{"formula": "BeO2", "sg": "No. 205", "xc": "r2SCAN+D3(BJ)", "formation energy [eV per atom]": -1.54}
{"formula": "Cd3PFI2", "sg": "No. 6", "xc": "AM05", "formation energy [eV per atom]": -0.69}
{"formula": "Rb2MnCl4", "sg": "No. 139", "xc": "MACE-MPA-0 (machine-learned potential)", "formation energy [eV per atom]": -1.74}
{"formula": "YNbGa", "sg": "P4/nmm", "xc": "hybrid DFT (HSE06)", "remark": "doubtful: it includes the strain energy of another functional's geometry", "formation energy [eV per atom]": -0.50}
{"formula": "Ba3Pt3AlZn2In3", "sg": "No. 8", "xc": "optB88-vdW", "remark": "doubtful: it includes the strain energy of another functional's geometry", "formation energy [eV per atom]": -0.61}
{"formula": "Ag2LuBiTe4", "sg": "No. 10", "xc": "DFT (PBEsol)", "formation energy [eV per atom]": -0.43}
{"formula": "Ca6Sn2O", "sg": "No. 225", "xc": "SevenNet-l3i5 (machine-learned potential)", "formation energy [eV per atom]": -1.10}
{"formula": "NaGeH3", "sg": "No. 11", "xc": "DFT (LDA)", "formation energy [eV per atom]": -0.14}
{"formula": "Li3InAl2S6", "sg": "No. 82", "xc": "PET-MAD-S 1.6 (machine-learned potential)", "formation energy [eV per atom]": -1.39}
{"formula": "MgScIrNi", "sg": "No. 216", "xc": "DFT (LDA)", "formation energy [eV per atom]": -0.56}
{"formula": "Ti4AuC2Sb", "sg": "No. 187", "xc": "PET-OMat-S (machine-learned potential)", "formation energy [eV per atom]": -0.69}
{"formula": "Ca2Pd2Ag", "sg": "No. 71", "xc": "rev-vdW-DF2", "remark": "doubtful: it includes the strain energy of another functional's geometry", "formation energy [eV per atom]": -0.58}
{"formula": "RbHI2", "sg": "No. 140", "xc": "hybrid DFT (HSE06)", "formation energy [eV per atom]": -0.89}
{"formula": "Ru2PdPtO8", "sg": "Immm", "xc": "DFT (r2SCAN)", "formation energy [eV per atom]": -0.87}
{"formula": "Sc2RuPd", "sg": "P4/mmm", "xc": "MACE-MPA-0 (machine-learned potential)", "formation energy [eV per atom]": -0.82}
{"formula": "ZrPtGa", "sg": "P63/mmc", "xc": "r2SCAN+SOC", "formation energy [eV per atom]": -0.99}
{"formula": "TaAg2Ga3", "sg": "No. 99", "xc": "MACE-MPA-0 (machine-learned potential)", "formation energy [eV per atom]": 0.02}
{"formula": "AlSnO3", "sg": "No. 162", "xc": "hybrid DFT (HSE06)", "remark": "doubtful: it includes the strain energy of another functional's geometry", "formation energy [eV per atom]": -2.28}
{"formula": "FeRuRhGe", "sg": "F-43m", "xc": "DFT (r2SCAN)", "formation energy [eV per atom]": -0.32}
{"formula": "Rb2HfBr4I2", "sg": "No. 12", "xc": "DFT (PBEsol)", "formation energy [eV per atom]": -1.65}
{"formula": "Ag2TlGaSSe3", "sg": "P1", "xc": "hybrid DFT (HSE06)", "formation energy [eV per atom]": -0.43}
{"formula": "ordered Mg0.5Zn0.5BeSe0.5S1.5", "sg": "No. 8", "xc": "DFT (PBEsol)", "formation energy [eV per atom]": -0.99}
{"formula": "MgLaZnIn2", "sg": "No. 119", "xc": "DFT (r2SCAN)", "formation energy [eV per atom]": -0.44}
{"formula": "ordered K1.5Na0.5WO4", "sg": "No. 164", "xc": "DFT (r2SCAN)", "formation energy [eV per atom]": -2.35}
{"formula": "Ba10LaMg", "sg": "No. 139", "xc": "MACE-MPA-0 (machine-learned potential)", "remark": "doubtful: it relaxed to a cell whose proportions differ from the given one's by over 8%", "formation energy [eV per atom]": 0.06}
{"formula": "AgZn2InSe4", "sg": "I-42m", "xc": "r2SCAN+SOC", "remark": "doubtful: it includes the strain energy of another functional's geometry", "formation energy [eV per atom]": -0.67}
{"formula": "Cs2ThSnS4", "sg": "No. 10", "xc": "vdW-DF-cx", "remark": "doubtful: it includes the strain energy of another functional's geometry", "formation energy [eV per atom]": -1.50}
{"formula": "TaMoW3", "sg": "No. 107", "xc": "DFT (r2SCAN)", "formation energy [eV per atom]": -0.09}
{"formula": "ordered Hf0.5Ti1.5CN", "sg": "No. 47", "xc": "optB86b-vdW", "remark": "doubtful: it includes the strain energy of another functional's geometry", "formation energy [eV per atom]": -1.47}
{"formula": "ordered Mg0.5Cd0.5SnP2", "sg": "No. 82", "xc": "PET-OMAD-S (machine-learned potential)", "formation energy [eV per atom]": -0.19}
{"formula": "ordered Sc2TiMg0.5Zn0.5N", "sg": "No. 139", "xc": "MACE-MPA-0 (machine-learned potential)", "formation energy [eV per atom]": -0.85}
{"formula": "ScZr4Sn", "sg": "No. 65", "xc": "DFT (r2SCAN)", "formation energy [eV per atom]": -0.30}